Computed values

[PBEsol] Mn₃Co₂PtNi₂ in Fmm2, No. 42, under biaxial strain of +2.4% in the (001) plane, other dimensions fixed (remark: doubtful): ⟨dNN⟩ = 2.514 Å, shortest bond length from Pt to its first coordination sphere = 2.557 Å, longest Pt bond length in the first coordination shell = 2.594 Å
[PBEsol] Fe₄B₃ in C2/c, No. 15, [001], [010] shear strain component = +4.5%: ⟨dNN⟩ = 1.948 Å, shortest bond length from B to its first coordination sphere = 1.797 Å, longest B bond length in the first coordination shell = 2.374 Å
[r2SCAN] SrN in C2/m, No. 12, [100], [010] shear strain component = +6.75%: ⟨dNN⟩ = 2.219 Å, shortest bond length from N to its first coordination sphere = 1.219 Å, longest N bond length in the first coordination shell = 2.636 Å
[PBEsol] rock-salt KBr, ε = +3% along [111], all other strain components zero: ⟨dNN⟩ = 3.311 Å, shortest bond length from Br to its first coordination sphere = 3.311 Å, longest Br bond length in the first coordination shell = 3.311 Å
[PBEsol] Mn3B7O13Br in F-43c, spins 120° order: ⟨dNN⟩ = 1.599 Å
[r²SCAN+D3(BJ)] stibnite-type Bi₂S₃, ε = -3% along [001], all other strain components zero: ⟨dNN⟩ = 2.667 Å, shortest bond length from Bi to its first coordination sphere = 2.625 Å, longest Bi bond length in the first coordination shell = 3.344 Å
[HSE06+D3] P in R3̄m, No. 166, ε = +2.4% along [0001], all other strain components zero: ⟨dNN⟩ = 2.177 Å, shortest bond length from P to its first coordination sphere = 2.177 Å, longest P bond length in the first coordination shell = 2.178 Å
[PBEsol] Mg₂PbZnTe₄ in Cm, No. 8, lattice fixed to that of Mg₂CdZnTe₄: ⟨dNN⟩ = 2.737 Å, average distance from the Pb site to its 4 nearest neighbors = 3.017 Å